Computed values

When Sc6CoNi3Zn2 (I4mm) (+1.6% biaxial strain in the (001) plane) is calculated with MACE-MPA-0 (machine-learned potential), the mean atomic volume is 17.0 Å3/atom.
When MgCdSeTe (I212121) is calculated with PET-OMAD-S (machine-learned potential), the mean atomic volume is 30.3 Å3/atom.
When InAlO3 (R3m) is calculated with DFT-PBEsol, the mean atomic volume is 10.9 Å3/atom.
When tetragonal MgCoGe (magnesium cobalt germanide) (P4/nmm) ((001)-plane biaxial strain: -0.75%) is calculated with DFT-HSE06, the mean atomic volume is 15.0 Å3/atom.
We ran MS1 on monoclinic RbPBr6 (C2/m) and found that its mean atomic volume is 37.0 Å3/atom.
When monoclinic SrSbAs2 (C2/m) is calculated with HISS, the mean atomic volume is 28.4 Å3/atom.
We ran revTPSS on tetragonal Ti-Ru-Rh-Al compound TiRu2RhAl2 (P4mm) and found that its mean atomic volume is 13.6 Å3/atom.
We ran TM on tetragonal Mg2ZnO3 (magnesium zinc oxide) (I4/mmm) (-1.6% [001] uniaxial strain) and found that its mean atomic volume is 9.4 Å3/atom.
When tetragonal Ta-Mo compound TaMo7 (P4/mmm) is calculated with DFT-r2SCAN, the mean atomic volume is 15.9 Å3/atom.
When orthorhombic Zn3Se2S (Cmc21) is calculated with SOGGA11, the mean atomic volume is 22.9 Å3/atom.
When monoclinic MgPbSn4S6 (magnesium lead tin sulfide) (P2/m) is calculated with DFT-PBEsol, the mean atomic volume is 23.2 Å3/atom.
We ran DFT-PBEsol on tetragonal ZrTaTi2Ge2 (zirconium tantalum titanium germanide) (P4mm) and found that its mean atomic volume is 16.7 Å3/atom.
When tetragonal Al4Ge (aluminum germanide) (I4/m) is calculated with MACE-MPA-0 (machine-learned potential), the mean atomic volume is 16.8 Å3/atom.
When Ga2In2As2PSb (P2) is calculated with TPSSh, the mean atomic volume is 26.5 Å3/atom.
When tetragonal Ti-V-Ni-Zn compound Ti2V2NiZn (I-4m2) is calculated with r2SCAN+rVV10, the mean atomic volume is 13.9 Å3/atom.
When Al2Se5 (I4/m) (-1% uniaxial strain along [100]) is calculated with DFT-PBEsol, the mean atomic volume is 23.4 Å3/atom.